one-shot HSE06 on r2SCAN+rVV10 orbitals and geometries gives an unsupported 5-cation-layer Hf0.5Zr0.5O2 (111) slab cleaved from the monoclinic P21/c phase (alternating Hf and Zr planes, 2 O replaced by NH per 49 Å² cell on each surface) (remark: not checked against measurements; sensitive to the arrangement of H; the k-mesh can miss a band edge) an E_vac − E_CBM(bulk) averaged over both faces of 1.60 eV.

HSE06 on r2SCAN+rVV10 geometries gives a substrate-free ZrO2 film 6 cation layers thick, cut parallel to the (001) plane of the tetragonal P42/nmc crystal (indices based on a 3.6 × 3.6 × 5.2 Å unit cell, 1×2 in-plane supercell, no adsorbates) (remark: not checked against measurements; the k-mesh can miss a band edge) an E_vac − E_CBM(bulk) averaged over both faces of 3.14 eV.

one-shot HSE06 on r2SCAN+rVV10 orbitals and geometries predicts that a free-standing (010) film of 6 cation layers cut from polar orthorhombic (Pca21) HfO2 (polar axis c, with 1 NH3 taken up on each face per 26 Å² cell) (remark: not checked against measurements; sensitive to the arrangement of H; the k-mesh can miss a band edge) has an E_vac − E_CBM(bulk) averaged over both faces of 0.27 eV.